Ge7C in Pm / LDA (VWN) / density of states within about 0.2 eV of the Fermi level: 0.105 states/eV per atom